(0001) face of alpha-quartz SiO2 bearing 9.7 fluorine atoms per square nanometer, etch step (*O)SiF3 + CH3F(g) → *OCH3 + SiF4(g) (CH3F breaking the last Si-O back bond; once the site has reacted with 1 HF), simulation cell of 1.44 nm² | r²SCAN+rVV10 | ΔE_ZPE of adsorption into the pre-reaction state 0.03 eV